DFT results

## BaSrScTiO6 (space group F-43m)
LDA results
density of states within about 0.4 eV of the Fermi level: 0.612 states/eV per atom

## Ba2Pd4GaSb3 (space group P-4m2), neutral Sb vacancy (4-fold site), 30-atom cell
HSE06 results
density of states within about 0.4 eV of the Fermi level: 0.470 states/eV per atom

## ordered In<sub>0.625</sub>Al<sub>0.375</sub>As (space group Cm), neutral In vacancy defect (site 2 of 5), 32-atom cell
r2SCAN results
net spin moment of the cell: 1.09 μB
largest spin moment on one atom: 0.381 μB

## B2 MnPd (space group Pm-3m), substitutional Si impurity at the Pd site, 1 in 16
r2SCAN results
density of states within about 0.4 eV of the Fermi level: 0.472 states/eV per atom
net spin moment of the cell: 0.000 μB
largest spin moment on one atom: 4.271 μB

## TiTaMoRu (space group F-43m), substitutional Hf impurity at the Ta site, 1 in 8
PET-OMat-S (machine-learned potential) results
substitution energy: 0.2 eV

## Cu<sub>2</sub>ZnSnS<sub>4</sub> (space group I-4), substitutional Rh impurity at the Sn site, 1 in 4
PBEsol results
substitution energy: 1.2 eV

## Pb2SeTe (space group I41/amd), (110) surface, 8.9 Å film
PET-MAD-S 1.6 (machine-learned potential) results
surface energy: 0.2 J/m2

## La<sub>5</sub>TlSe<sub>3</sub>S (space group Cm)
PBEsol results
volume: 28 Å³/atom

## SrPdZnGa (space group R3m), neutral Pd vacancy defect, 32-atom cell
WC results
density of states within about 0.4 eV of the Fermi level: 0.493 states/eV per atom

## Zr6IrCu5 (space group Cmmm), (010) surface, 6.8 Å film
HSE06 results
remark: doubtful: it includes the strain energy of another functional's geometry
surface energy: 1.8 J/m2

## AgGa<sub>2</sub>S<sub>3</sub>I (space group P1)
PBEsol results
lattice constant a: 3.730 Å
lattice constant b: 6.645 Å
lattice constant c: 7.108 Å

## Fe2MnSnN (space group P4/mmm)
PET-OMat-S (machine-learned potential) results
elastic constant C44: 48.11 GPa
Poisson's ratio (Hill average): 0.218